Task: estimate the r²SCAN result for Ca₄MgTe₅ [R-3m] (pressurized to 1.5 GPa).
Answer: average electron effective mass 0.38 mₑ

Q: What does r²SCAN give for SrLaGa8 [C2/m]?
A: The DOS near EF (about ±0.2 eV) is 0.262 states/eV per atom.

Q: What does HSE give for CrInTe₄ [P2/m] (remark: doubtful: it includes the strain energy of another functional's geometry)?
A: The heat of formation is -0.24 eV atom⁻¹.

Q: What does r2SCAN+rVV10 give for C₂₆H₈Br₂F₁₄N₂O₄ [P-1] (pressurized to 0.5 GPa)?
A: The average electron effective mass is 2.21 mₑ.

Q: What does PET-OMat-S (machine-learned potential) give for GeIrSi [Pnma]?
A: The lowest q = 0 optical phonon frequency ν_opt (minus sign if imaginary) is 21.63 cm⁻¹.

Q: What does r2SCAN+D3(BJ) give for C10H4Sb2S2 [P21/c]?
A: The average distance from the Sb site to its first coordination shell is 1.917 Å.

Q: What does r2SCAN+D3(BJ) give for MnS₂ [Fmm2]?
A: The net magnetic moment μ is 1.00 μB per atom.

Q: What does rev-vdW-DF2 give for YPt₃Ge [P4mm]?
A: The DOS near EF (about ±0.2 eV) is 0.392 states/eV per atom, the polycrystalline shear modulus in the Voigt-Reuss-Hill approximation is 48.09 GPa, the modulus of elasticity (Hill average) is 128.1 GPa, the C11 is 198.4 GPa, the C12 is 101.4 GPa and the C13 is 85.40 GPa.

Task: estimate the SCAN result for Cs2K2HfSe4 [C222].
Answer: atomic volume 48.4 Å³/atom

Task: estimate the HSE result for MgCu₂PbSe₄ [I-4].
Answer: calculated E_gap 0.00 eV

Task: estimate the GGA-PBEsol result for WPbO4 [P213].
Answer: directionally averaged hole effective mass (harmonic mean) 4.280 mₑ

Task: estimate the LDA result for Cd4SeTeS2 [Amm2] (-1.6% biaxial strain in the (100) plane).
Answer: strain energy 3.671 meV atom⁻¹ and average in-plane normal stress (+ tensile, − compressive) -1.343 GPa